With r²SCAN+rVV10, we obtain for a single Mn adatom on monolayer h-BN an adatom–B bond length (shortest) at the most stable site of 3.68 Å, a height h at the preferred adsorption site, above the top atom of the clean surface of 3.44 Å, a net Bader charge at the lowest-energy adsorption site of 0.05 e and an absolute Hirshfeld spin moment of the adatom at its most stable site of 5.02 μB.